r2SCAN+rVV10 predicts that a single Cu adatom on Si(100)-(2×1):Cl (1 Cl per Si dimer atom) (remark: may depend on the cell and k-mesh) has a shortest interatomic distance to Cl at the top of the lowest hopping barrier of 2.29 Å, a Δz from the clean surface's topmost atom, at the saddle point of the hop with the lowest activation energy of -1.72 Å and an absolute Hirshfeld spin moment of the adatom at the saddle point of the easiest hop of 0.00 μ_B.